r2SCAN predicts that the (110) surface of TiPdNiAl (F-43m) (10.6 Å film) has a density of states within about 0.2 eV of the Fermi energy of 0.707 states/eV per atom.